Simulation summary

crystal	space group	case	theory	remark	result
Al2CuNiCo	P3m1	-	LAK	-	DOS within ~0.2 eV of EF 0.548 states/eV per atom
Fe3SnGe2	P6/mmm	under uniaxial strain of -1% in the [11-20] direction	DFT-PBEsol	-	DOS within ~0.2 eV of EF 1.046 states/eV per atom; spin polarisation in the vicinity of the Fermi level -65.51 %; largest local magnetic moment (spin contribution) 1.258 μ_B; strain energy 0.829 meV per atom; uniaxial stress (tension positive) -1.851 GPa
Mo3TiB4	Pmm2	with the lattice vectors of TiNb3B4	r²SCAN+SOC	-	DOS within ~0.2 eV of EF 0.409 states/eV per atom
AlBAsSb	Pmm2	under uniaxial strain of +4.5% in the [001] direction	BEEF-vdW	-	DOS within ~0.2 eV of EF 0.098 states/eV per atom; strain energy 15.61 meV per atom; uniaxial stress (tension positive) 5.215 GPa
Nb3B2	P4/mbm	-	r²SCAN+D3(BJ)+SOC	-	DOS within ~0.2 eV of EF 0.266 states/eV per atom
SrLaZn2Sb2	P-3m1	-	DFT (LDA)	-	DOS within ~0.2 eV of EF 0.524 states/eV per atom
Ga2Ni2YC	P4/mmm	-	PBEsol+SOC	-	DOS within ~0.2 eV of EF 0.446 states/eV per atom
Ir2PtCu2Al3	Cmm2	-	DFT-HSE06	doubtful: the k-mesh, or the interpolation on it, may be too coarse	DOS within ~0.2 eV of EF 0.276 states/eV per atom